| compound | symmetry | theory | remark | result |
|---|---|---|---|---|
| Sn4TeS3 | Pmn21 | r²SCAN+rVV10 | - | calculated smallest direct band-gap energy E_g,dir 0.58 eV; calculated E_g^SOC 0.42 eV |
| CsNi(CO3)2 | C2/c | r²SCAN+U | - | nearest-neighbour C–O distance 1.27 angstrom; nearest-neighbour Ni–O distance 1.98 angstrom; nearest-neighbour Cs–O distance 2.95 angstrom |
| Ti5Ta2Al2 | C2/m | DFT-r2SCAN | - | 46 component of the elastic stiffness tensor in Voigt notation 2.1 GPa |
| HoCo2Ge2 | I4/mmm | DFT-r2SCAN | 4f moments left out | relative change in magnetic moment per unit volumetric strain, (dM/M)/(dV/V) 3.92; bulk modulus 125 GPa |
| dimolybdenum nitride | R-3m | DFT-r2SCAN | metallic, and in good metals electrons carry most of the heat | electronic thermal conductivity at 300 K from the Wiedemann–Franz law (PBEsol) 25 W m⁻¹ K⁻¹; bulk modulus divided by modulus of rigidity 3.39; v_l 6.90 km/s; transverse elastic wave velocity v_t 3.17 km/s; average sound velocity 3.58 km/s; T_D 466 K; minimal lattice thermal conductivity (k_min) 1.4 W m⁻¹ K⁻¹ |
| Sr3CaSn12 | P4/mmm | DFT-r2SCAN | - | real relative permittivity (n² − k²) at 633 nm -31; imaginary part of the relative permittivity at 633 nm 20 |
| Sc4Ta2Ga3N3 | C2/c | DFT-r2SCAN | - | product of resistivity and electron mean free path along the least favourable axis 109 ×10⁻¹⁶ Ω m² |
| YPd2O4 | I41/a | DFT-HSE06 | - | calculated band gap E_g 0.0 eV |
| groatite (NaCaMn2(HPO4)2(PO4)) | - | r²SCAN+U | - | paramagnetic Curie temperature θ_p -32 K |
| Tb8CrTe13Cl | Cmc21 | r²SCAN+rVV10 | - | ΔE_f -1.6 eV per atom |
| LaYGe | I4/mmm | DFT-r2SCAN | - | interband ε_2 at 0.5 eV 18; interband ε_2 at 0.75 eV 17; interband ε_2 at 1 eV 19; interband ε_2 at 1.25 eV 18; interband ε_2 at 1.5 eV 21; interband ε_2 at 2 eV 18 |
| Rb2DyYTe4 | P2/m | r²SCAN+rVV10 | - | n(Te 5p) per atom summed over filled states 4.8; occupied Te 5p band center relative to the valence band maximum -1.69 eV |